VInAsF6 [P3] was studied in r2SCAN meta-GGA, where its formation energy equals -2.32 eV/atom. Sc2Rh6B [Fm-3m] was studied in DFT (PBEsol), where its formation energy equals -0.77 eV/atom. Zr2TaRu6Zn3 [Cmmm] was studied in r2SCAN meta-GGA, where its formation energy equals -0.36 eV/atom. Within r2SCAN meta-GGA, Hf4PdHg [P4/mmm] is found to have a formation energy of -0.35 eV/atom. Within r2SCAN meta-GGA, Ca2CuAuZn4Sn2 [Amm2] is found to have a formation energy of -0.36 eV/atom. YV2Ge2 [I4/mmm] was studied in DFT-LDA, where its formation energy equals -0.61 eV/atom. Within WC, NaGeO6I [P312] is found to have a formation energy of -0.97 eV/atom. ordered PbSi1.5Ge2.5 [R3m] was studied in PET-OMAD-S (machine-learned potential), where its formation energy equals 0.20 eV/atom. Within r2SCAN meta-GGA, Cd4Al [Immm] is found to have a formation energy of 0.09 eV/atom. Within r2SCAN meta-GGA, RhIn2 [Cmc21] is found to have a formation energy of -0.37 eV/atom. Within PET-OMAD-S (machine-learned potential), Y2PtGa3 [Cm] is found to have a formation energy of -0.92 eV/atom. Within r2SCAN meta-GGA, CuHg2BSe4 [I-4] is found to have a formation energy of -0.21 eV/atom. Within DFT (PBEsol), Mg3TiRh4 [P4/mmm] is found to have a formation energy of -0.61 eV/atom. Within DFT (PBEsol), NiCu3 [I4/mmm] is found to have a formation energy of 0.01 eV/atom. Within r2SCAN meta-GGA, Sr2BiCl2 [I4/mmm] is found to have a formation energy of -1.94 eV/atom. In4RhCu [I422] was studied in r2SCAN meta-GGA, where its formation energy equals -0.23 eV/atom. NiPdAgIn [Pmmm] was studied in rMS-RPBEl, where its formation energy equals -0.17 eV/atom. HfZr2BC [C2/c] was studied in HSE06 hybrid DFT, where its formation energy equals -0.66 eV/atom. Within mBEEF, Zn2HgO3 [R-3m] (remark: doubtful: it includes the strain energy of another functional's geometry) is found to have a formation energy of -1.08 eV/atom. Y5C [R-3m] was studied in optPBE-vdW, where its formation energy equals -0.18 eV/atom. Within BEEF-vdW, Hg4ZnS4Te [Imm2] is found to have a formation energy of -0.18 eV/atom. Ca2Zn3Si [R-3m] was studied in MACE-MPA-0 (machine-learned potential), where its formation energy equals -0.32 eV/atom. Within N12, Ga2Al5As4Sb3 [R3m] is found to have a formation energy of -0.18 eV/atom. Within PET-OMat-S (machine-learned potential), K2LiP [R3m] (remark: doubtful: it relaxed to a cell whose proportions differ from the given one's by over 8%) is found to have a formation energy of -0.33 eV/atom. Within DFT (PBEsol), Sr2Ca2SiGeO8 [C2] is found to have a formation energy of -2.85 eV/atom. Cs2MgH4 [I4/mmm] was studied in RPA@r2SCAN, where its formation energy equals -0.34 eV/atom. Ir2CuNiAl4 [C222] was studied in PET-OMat-S (machine-learned potential), where its formation energy equals -0.70 eV/atom. Within SCAN+rVV10, ZnHfO3 [R3c] is found to have a formation energy of -2.98 eV/atom. Within HSE06 hybrid DFT, TiZrSe3Te [P3m1] (remark: doubtful: it includes the strain energy of another functional's geometry) is found to have a formation energy of -1.25 eV/atom. Mo2TaSi3 [Amm2] was studied in r2SCAN meta-GGA, where its formation energy equals -0.15 eV/atom. Within rVV10, Ti2InZn [P4/mmm] is found to have a formation energy of -0.13 eV/atom. Within r2SCAN+SOC, ordered In0.2Ga0.8N [I-4m2] is found to have a formation energy of -0.50 eV/atom.